Computed values

Compound  Space group  Theory  ΔE_mix vs. F-43m CdTe and F-43m CdSe [meV per atom]
Cd4Te3Se  #215  PBE  10.06